{"formula": "C₂CdN₂Se₂", "sg": "P2₁/c", "xc": "r2SCAN+D3(BJ)", "average of the 4 shortest interatomic distances from the Cd site [Å]": 2.517}
{"formula": "Ca4Cd2As2BiSb", "sg": "Cm", "xc": "r²SCAN", "average of the 4 shortest interatomic distances from the Cd site [Å]": 2.841}
{"formula": "Cd₆SSe₂Te₃", "sg": "Pm", "xc": "GGA-PBEsol", "average of the 4 shortest interatomic distances from the Cd site [Å]": 2.708}
{"formula": "cadmium tin diarsenide (CdSnAs₂)", "sg": "Cm", "xc": "r²SCAN", "average of the 4 shortest interatomic distances from the Cd site [Å]": 2.627}
{"formula": "BaCdIn", "sg": "C2/m", "xc": "r²SCAN", "average of the 4 shortest interatomic distances from the Cd site [Å]": 3.098}